Within r²SCAN, a substitutional beryllium impurity (Be_Ge) in diamond-cubic germanium (Fd3̄m) (at the measured lattice, charge -2) (remark: such values missed their lab check; one k-point can split like atoms by about 0.3 eV) is found to have a mean initial-state Ge 2p binding energy shift of 4 atoms at 2.2 Å from the defect centre, relative to the pristine crystal of -0.94 eV, a mean initial-state Ge 2p binding energy shift of 9 atoms at 3.9 Å from the defect centre, relative to the pristine crystal of -0.47 eV and a mean initial-state Ge 2p binding energy shift of 3 atoms at 4.0 Å from the defect centre, relative to the pristine crystal of -0.48 eV.

The hydrogen–phosphorus complex (Hᵢ–P_Si) in zinc-blende SiGe (F4̄3m) (an ordered alloy, charge 0) was studied in r²SCAN (remark: such values missed their lab check; one k-point can split like atoms by about 0.3 eV), where its mean initial-state Ge 2p binding energy shift of 3 atoms at 2.4 Å from the defect centre, relative to the pristine crystal equals 0.29 eV, its mean initial-state Si 2p binding energy shift of 3 atoms at 3.0 Å from the defect centre, relative to the pristine crystal equals 0.00 eV, its Ge 2p binding energy shift from the defect-free crystal in the initial-state approximation, for one atom 3.5 Å from the defect centre (lower value of 2 site types at this distance) equals -0.34 eV, its average initial-state Ge 2p core-level shift (CLS, binding-energy scale) from pristine bulk for 3 atoms in the shell 3.5 Å from the defect center, higher in value of the shell's 2 environments equals 0.04 eV, its mean initial-state Si 2p binding energy shift of 5 atoms at 4.1 Å from the defect centre, relative to the pristine crystal equals 0.06 eV and its mean initial-state Si 2p binding energy shift of 3 atoms at 5.0 Å from the defect centre, relative to the pristine crystal equals -0.12 eV.